Simulation summary

| Formula | Case | Functional | Remark | d_min(Al–Al) [Å] | Longest Al–Al bond [Å] | Al(surface)-Si(adsorbate) bond distance [Å] |
|---|---|---|---|---|---|---|
| pristine aluminum (111) substrate | surface Al atom (bonded to 9 Al, and to Si of the adsorbate; 0.1 Å above the adsorbate-free surface's top heavy atom) beside the adsorbed product of the step SiCl4 → SiCl3* + Cl*, coverage 0.91 × 10¹⁴ cm⁻² | r²SCAN+rVV10 | the product may have lower forms | 2.82 | 2.90 | 2.47 |